| formula | space group | system | functional | remark | result | observed |
|---|---|---|---|---|---|---|
| hexagonal sodium tantalum oxide NaTaO₂ | P6₃/mmc | - | PBEsol | - | electron effective mass 3.08 m_e | - |
| Pb3Sn2HgS6 | C2/m | on the lattice of Pb3Sn2HgSe6 | HSE12 | - | calculated smallest direct gap 1.272 eV | - |
| Ga2AlB2As5 | R3m | - | MGGAC | - | calculated band gap 0.9 eV | - |
| orthorhombic CaAu₂SiSe₄ | I222 | - | r2SCAN | - | formation energy -0.8 eV/atom | - |
| orthorhombic chromium boride Cr₂B | Fddd | +4.5% [100] uniaxial strain | r2SCAN | - | longest distance from B to its first shell of neighbours 2.275 Å; mean transverse strain -0.907 % | - |
| orthorhombic cobalt nickel zirconium silicide CoNiZrSi₂ | F222 | - | PBEsol | - | volume 13 Å³/atom | - |
| orthorhombic Hf-Sc-Pt-Ag compound HfSc₂Pt₂Ag₃ | Amm2 | under an applied pressure of 20 GPa | MACE-MPA-0 (machine-learned potential) | - | volume 17 Å³/atom | - |
| tetragonal K-Cu-Bi compound KCu₄Bi₃ | P4/mmm | - | PET-OMat-S (machine-learned potential) | - | formation energy 0.1 eV/atom | - |
| rhombohedral Zn₂GeO₄ | R3̄ | ε = -3% along [0001], all other strain components zero | HSE06 | - | calculated band gap 4.1 eV | unstrained Zn2GeO4 (R-3): band gap 4.68 eV |
| monoclinic Mg-Cu-Au-Zn compound Mg₂CuAu₃Zn₁₀ | Cm | - | HSE06 | doubtful: it includes the strain energy of another functional's geometry | formation energy -0.2 eV/atom | - |
| Sr2Cu2Cr2TeS5 | Pm | on the lattice of Ba2Cu2Cr2TeS5 | PBEsol | - | elastic Debye temperature 285.1 K | - |
| orthorhombic Zr₄P₃O | Cmmm | applied [001]–[010] shear of +1.2% | PET-OMat-S (machine-learned potential) | - | energy relative to the unstrained cell 0.310 meV/atom; shear stress 0.502 GPa | - |
| rhombohedral Ag₃AsS₃Te | R3m | - | HSE06 | - | formation energy -0.1 eV/atom | - |
| tetragonal LaVO4 | I41/amd | - | MACE-MPA-0 (machine-learned potential) | - | shear modulus (Hill average) 33.88 GPa; Young's modulus (Hill average) 91.95 GPa; elastic constant C11 175.9 GPa; elastic constant C12 36.81 GPa; elastic constant C13 78.24 GPa; elastic constant C33 264.1 GPa | - |
| TiMoN2 | P63/mmc | - | WC | doubtful: it includes the strain energy of another functional's geometry | formation energy -1.2 eV/atom | - |
| tetragonal Ta-Cr compound Ta₄Cr₃ | I4/mmm | - | r2SCAN | - | density 13.79 g/cm³; mean distance to the nearest neighbour 2.659 Å; lattice constant a 3.104 Å; lattice constant c 21.99 Å; mean distance from the Cr site to its 8 nearest neighbours 2.671 Å | - |
| Ag2TcF6 | P-3m1 | - | PBEsol | - | volume 13 Å³/atom | - |
| hexagonal rubidium potassium sodium antimonide RbKNaSb | P6̄m2 | - | TASK | - | electron effective mass 0.27 m_e | - |
| vysotskite (PdS) | - | -1.2% [100] uniaxial strain | PBEsol | - | energy relative to the unstrained cell 0.710 meV/atom; uniaxial stress, positive in tension -1.099 GPa | - |
| orthorhombic Ru-Ni compound Ru₃Ni₅ | Cmmm | at the lattice parameters of Fe₃Ni₅ | r2SCAN | - | density of states within about 0.2 eV of the Fermi level 1.361 states/eV per atom | - |
| cubic lanthanum yttrium selenide La₆YSe₈ | Fm3̄m | - | WC | - | density of states within about 0.4 eV of the Fermi level 0.504 states/eV per atom | - |
| orthorhombic V-Al compound V₄Al | Fmmm | at the lattice parameters of Nb₄Al | vdW-DF2 | - | density of states within about 0.2 eV of the Fermi level 1.782 states/eV per atom | - |
| orthorhombic KAu₂AsO₄ | I222 | - | PBEsol | - | elastic Debye temperature 139.5 K | - |
| trigonal In₂Ga₂NAs₃ | P3m1 | - | PBEsol | - | density of states within about 0.2 eV of the Fermi level 0.159 states/eV per atom | - |